{"compound": "Y2CuGa", "system": "(110) film, about 7 Å thick, with Al for the outermost Ga", "method": "r2SCAN", "vacuum work function [eV]": 3.78}
{"compound": "monoclinic In3GaAl8As12", "space_group": "Cm", "method": "PBEsol+D3(BJ)", "harmonic average of the effective mass of holes over crystal directions [m_0]": 0.201}
{"compound": "orthorhombic ordered K0.5Na0.5C", "space_group": "Pnma", "method": "HSE06", "calculated largest energy gap near the Fermi level [eV]": 5.490, "calculated highest occupied to lowest unoccupied eigenvalue gap [eV]": 5.490}
{"compound": "C54-TiSi2", "system": "Si-site Mg (Mg_Si), 1 in 24", "method": "PBEsol", "substitution energy [eV]": 1.89}
{"compound": "In4PSb3", "space_group": "R3m", "system": "(11-20) surface, 9.0 Å film", "method": "PBEsol", "E_vac − E_VBM [eV]": 4.73}
{"compound": "cubic ScZrRuCo", "space_group": "F-43m", "system": "(110) surface, 6.7 Å film", "method": "r2SCAN+rVV10", "remark": "doubtful", "electronic density of states near the Fermi level (within about 0.2 eV) [states/eV per atom]": 0.975}
{"compound": "AlVO4", "space_group": "P2/c", "system": "neutral O vacancy (next to 2 Al and 1 V), 24-atom cell", "method": "HSE06", "calculated largest energy gap near the Fermi level [eV]": 2.273, "calculated highest occupied to lowest unoccupied eigenvalue gap [eV]": 2.273, "net spin magnetic moment per cell [μB]": 2, "largest on-site spin moment [μB]": 0.815}
{"compound": "hexagonal La3CdAlS7", "space_group": "P6_3", "system": "neutral S-site vacancy (V_S) (site 2 of 3), 24-atom cell", "method": "WC", "calculated largest energy gap near the Fermi level [eV]": 1.457, "calculated highest occupied to lowest unoccupied eigenvalue gap [eV]": 1.457}
{"compound": "tetragonal In2GeTe", "space_group": "I-42d", "system": "(110) surface, 9.0 Å film", "method": "r2SCAN", "surface energy σ [J/m^2]": 0.45}
{"compound": "rhombohedral IrNi3Si4", "space_group": "R3", "system": "neutral Ir-site vacancy (V_Ir), 32-atom cell", "method": "r2SCAN", "avg. 1NN radial relaxation around the defect (+ outward, − inward) [Å]": -0.095, "greatest distance moved by any host atom [Å]": 0.245}
{"compound": "Si11Ge", "space_group": "C2", "method": "Tersoff (force field)", "atomic volume [Å3/atom]": 19.2}
{"compound": "rhombohedral IrRh2In4", "space_group": "R-3m", "system": "(10-11) surface, 3.8 Å film", "method": "HSE06", "electronic density of states near the Fermi level (within about 0.2 eV) [states/eV per atom]": 0.474}
{"compound": "triclinic ordered Pb2SnMgTe3.5S0.5", "space_group": "P1", "method": "PBEsol", "formation energy from the elements [eV/atom]": -0.48}
{"compound": "Nb2Sn", "space_group": "I4/mmm", "system": "(001) surface, 13.6 Å film", "method": "HISS", "remark": "doubtful: it includes the strain energy of another functional's geometry", "surface energy σ [J/m^2]": 3.55}
{"compound": "hexagonal CaNb6Sn6", "space_group": "P6/mmm", "system": "Sn-site Cd (Cd_Sn) (site 1 of 3), 1 in 12", "method": "PBEsol", "electronic density of states near the Fermi level (within about 0.4 eV) [states/eV per atom]": 0.649}
{"compound": "tetragonal CdF2", "space_group": "P4_2/mnm", "system": "(110) surface, 18.1 Å film", "method": "PBEsol", "electron affinity χ [eV]": 5.64, "experiment": "CdF2 (fluorite, Fm-3m): electron affinity 4 eV (single crystal, photoemission yield)"}
{"compound": "tetragonal La2Pd4InGe3", "space_group": "P-4m2", "method": "HSE06", "electronic density of states near the Fermi level (within about 0.4 eV) [states/eV per atom]": 0.459}
{"compound": "orthorhombic AuAg4Ga", "space_group": "Amm2", "method": "r2SCAN+SOC", "electronic density of states near the Fermi level (within about 0.4 eV) [states/eV per atom]": 0.254}
{"compound": "rhombohedral LaYPS", "space_group": "R3m", "system": "neutral Y-site vacancy (V_Y), 52-atom cell", "method": "rev-vdW-DF2", "electronic density of states near the Fermi level (within about 0.4 eV) [states/eV per atom]": 0.317}
{"compound": "tetragonal Ta8Au", "space_group": "I4/mmm", "system": "(110) surface, 20.4 Å film", "method": "HSE06", "calculated band gap E_g [eV]": 0.00}
{"compound": "Fr2Na3I5", "space_group": "C2/m", "system": "(010) surface, 7.4 Å film", "method": "PBEsol", "E_vac − E_VBM [eV]": 4.98}
{"compound": "hexagonal TaCo6Al", "space_group": "P-6m2", "system": "neutral H at an interstitial site (H_i), 24-atom cell, from the pure elements", "method": "HSE06", "remark": "doubtful: it includes the strain energy of another functional's geometry", "E_form [eV]": 0.07}
{"compound": "Hf4TiZn5", "space_group": "P4/mmm", "system": "(101) surface, 12.6 Å film", "method": "PBEsol", "surface energy σ [J/m^2]": 2.20}
{"compound": "rhombohedral Ga6AlPAs6", "space_group": "R3m", "system": "neutral Al self-interstitial (Al_i), 42-atom cell", "method": "HSE06", "calculated largest energy gap near the Fermi level [eV]": 0.754, "calculated highest occupied to lowest unoccupied eigenvalue gap [eV]": 0.000}
{"compound": "tetragonal ordered LiHf0.5Ti0.5RhPb", "space_group": "P-4m2", "method": "HSE06", "calculated band gap E_g [eV]": 1.50}
{"compound": "tetragonal La2Ir3NiP4", "space_group": "P-4m2", "method": "vdW-DF2", "electronic density of states near the Fermi level (within about 0.4 eV) [states/eV per atom]": 0.558}
{"compound": "B2 IrAl", "space_group": "Pm-3m", "system": "Ir-site vanadium, 1 in 16", "method": "r2SCAN+rVV10", "substitution energy [eV]": 0.91}
{"compound": "HfTi6Sn4", "space_group": "R-3m", "method": "PBEsol", "electronic density of states near the Fermi level (within about 0.4 eV) [states/eV per atom]": 1.019}
{"compound": "monoclinic CsO3", "space_group": "P2_1/c", "system": "(001) surface, 7.7 Å film", "method": "LDA", "electron affinity χ [eV]": 3.36}
{"compound": "cubic Cs2RbGaF6", "space_group": "Fm-3m", "system": "F-site O (O_F), 1 in 18", "method": "r2SCAN", "lattice parameter along the a axis [Å]": 9.169, "average distance from the dopant site to its nearest neighbor [Å]": 1.930, "ΔV_atom/V_atom [%]": 0.474}
{"compound": "trigonal La3Pd2NiSn3", "space_group": "P31m", "system": "Sn-site Sb (Sb_Sn), 1 in 9", "method": "HSE06", "substitution energy [eV]": -0.13}
{"compound": "rhombohedral Zr3N4", "space_group": "R-3m", "system": "neutral N-site vacancy (V_N) (4-fold site), 28-atom cell, N-rich", "method": "HSE06", "remark": "doubtful: it includes the strain energy of another functional's geometry", "E_form [eV]": 2.64}